- orthorhombic CsAsTeO6 (Imma, #74): r2SCAN density 5.96 g/cm³, energy above competing phases 33 meV/atom, cohesive energy 3.91 eV/atom